Simulation summary

DD-RSH-CAM predicts that Zr replacing Dy (Zr$_{\mathrm{Dy}}$) in monoclinic Sr$_{2}$DyNbO$_{6}$ (P2$_{1}$/c) (remark: further charges may be stable; 4f levels left out) has a (+/0) defect level above the top of the valence band of 5.25 eV, a (+/0) defect level below the bottom of the conduction band of 0.91 eV, a (0/−) defect level above the top of the valence band of 5.91 eV and a (0/−) defect level below the bottom of the conduction band of 0.25 eV.
r²SCAN with HSE06 band edges predicts that a Cu-on-Hg antisite (Cu$_{\mathrm{Hg}}$) in wurtz-stannite Cu$_{2}$HgSiS$_{4}$ has a (0/−) defect level above the top of the valence band of 0.07 eV and a (0/−) defect level below the bottom of the conduction band of 1.57 eV.
r²SCAN with HSE06 band edges predicts that H in an interstitial position (H$_{\mathrm{i}}$) in triclinic Sr$_{5}$Mo$_{2}$N$_{7}$ (P$\bar{1}$) has a (+/−) defect level above the top of the valence band of 0.94 eV and a (+/−) defect level below the bottom of the conduction band of 1.15 eV.
r²SCAN with HSE06 band edges gives F on O's site in BiZn2VO6 (P-1) (site 2i at 0.36 0.19 0.49) (remark: further charges may be stable) a (+/0) defect level above the top of the valence band of 3.21 eV and a (+/0) defect level below the bottom of the conduction band of 0.83 eV.